Within PET-OMat-S (machine-learned potential), Al2 Cu1 Ni2 Pt1 [Amm2] (remark: without LO-TO splitting) is found to have a highest Γ-point phonon frequency of 344 cm-1.